DFT results

* adsorbed MoOCl4 on bare Rh(111), coverage 1.01 per nm², reacted: split into MoOCl2 (on Rh) and 2 × Cl (on Rh), 2 Mo-Cl bonds opened: r2SCAN+rVV10 (remark: this method missed its lab check; other products may be lower) reactive adsorption energy from the gas (negative if exothermic) -4.97 eV
* surface reaction Al(N(CH3)2)2Cl(ads) → Al(N(CH3)2)2(ads) + Cl(ads) on IrAl(110) with mixed Al/Ir termination: rev-vdW-DF2 (remark: this method missed its lab check) activation energy from the adsorbed reactant 0.68 eV, energy of the activated complex relative to the reactant in the gas phase -2.30 eV
* amorphous 1:3:6 indium-gallium-zinc oxide, O atom (of a hydroxyl; neighbours Ga at 1.86 Å (which has 4 O), Zn at 1.91 Å (4 O); H at 1.005 Å; 1.0 Å from the defect) at interstitial H (charge +1; as a hydroxyl; nearest metals Zn at 2.4 Å, Ga at 2.5 Å, Zn at 2.6 Å, Zn at 2.8 Å and Zn at 2.9 Å): r2SCAN with a full core hole (remark: such values missed their lab check; a learned potential made the glass) shift in the O K-edge absorption threshold with respect to the same atom without the defect 2.02 eV, O K-edge absorption centroid shift relative to the same atom without the defect 1.11 eV
* Pd solute atom at the [1-10]-axis Σ3 symmetric tilt CSL boundary on the (112) plane of bcc Mo, 1 solute atom per 0.73 nm²: r2SCAN meta-GGA (remark: only its sign was checked against measurements) ΔW_sep per solute atom (Rice-Wang), as-cleaved solute site, negative for embrittlement -0.88 eV, change in the Griffith work of interfacial separation due to the solute (solute left at the site where cleavage finds it) -0.19 J/m2